First-principles data

r²SCAN on r²SCAN+rVV10 geometries gives an isolated slab with 6 metal-atom layers built from bulk ferroelectric Pca21 Hf0.5Zr0.5O2 in the (100) orientation (polar axis c, Hf and Zr in alternate planes, 1×2 cell, bare, doped with 1 N for O and 1 F for O per 51 Å² cell, dopants in the outermost cation layer at the face with the lower vacuum level before doping) (remark: not checked against measurements; the doped film is only metastable) a N dopant solution energy vs. HF and NH3 taken in and H2O expelled of 1.153 eV per N and a change in vacuum level difference upon doping (initially higher-E_vac face minus initially lower-E_vac face) of 0.38 eV.

PBEsol on r²SCAN+rVV10 geometries predicts that a vacuum-separated ZrO2 (-111) slab containing 6 cation layers and constructed from the monoclinic structure (space group P21/c) (with 2 H2O taken up on each face, doped with 2 N for O and 1 O vacancy per 44 Å² cell, dopants in the middle layers) (remark: not checked against measurements) has a reaction energy for N doping by NH3 with H2O given off of 2.875 eV per N.

one-shot HSE06 on r²SCAN+rVV10 orbitals and geometries gives a vacuum-separated HfO2 (-111) slab containing 6 cation layers and constructed from the monoclinic structure (space group P21/c) (bare, doped with 2 N for O and 1 O vacancy per 44 Å² cell, dopants in the second cation layer) (remark: not checked against measurements; includes a move of the O vacancy to the surface) a reaction energy for N doping by NH3 with H2O given off of 2.638 eV per N.

one-shot HSE06 on r²SCAN+rVV10 orbitals and geometries predicts that a free-standing (101) film of 6 cation layers cut from anatase (I41/amd) TiO2 (2×1 cell, bare, doped with 2 N for O and 1 O vacancy per 39 Å² cell, dopants in the outermost cation layer) (remark: not checked against measurements) has a reaction energy for N doping by NH3 with H2O given off of 2.357 eV per N.